At the r²SCAN on r²SCAN+rVV10 geometries level, an F atom (in a molecule with no bond to the surface; bonded to C; one of 3 alike) of intact adsorbed CF3COOH on a-Al2O3 with OH coverage of 7.2 nm⁻² (surface coverage 0.90 nm⁻²) (remark: one small patch, and a learned potential made the glass; the surface is metastable, as it has a lower form; at best metastable, as a reacted form is lower) shows a Bader charge of F (ground state) of -0.66 e, a Bader charge of F (with the core hole, counting its charge) of 0.07 e, an adsorbate's gain of Bader electrons with the core hole (which overstates the charge transfer) of 0.07 and a range of the initial-state F 1s shifts over the like atoms (highest less lowest) of 0.10 eV.